First-principles data

formula & system & functional & remark & C 1s CLS w.r.t. C coordinated to 3 H and 1 N in the free CpZr(NMe2)3 molecule [eV] & initial-state part of the C 1s shift (relative to C bonded to 3 H and N in gaseous ZrCp(NMe2)3) [eV] & final-state C 1s core-level shift contribution relative to the C bonded to 3 H and N in free ZrCp(NMe2)3 molecules [eV] \\
\hline
low-cristobalite SiO$_2$ (101) facet terminated by single silanols at 4.9/nm² & C atom (in C9H17N2O3Zr; bonded to 3 H and N; one of 4 alike) of the adsorbed product of the step O-Zr(C5H5)(NMe2)2* + O3 → O-Zr(NMe2)2(C5H5O3)* (earlier: ZrCp(NMe2)3 binds at O-H and loses NMe2 as HNMe2), surface concentration Γ = 0.61 nm⁻² & r²SCAN ΔSCF on r²SCAN+rVV10 geometries & not checked against measurements; the product may have lower forms & 0.02 & 0.64 & -0.62 \\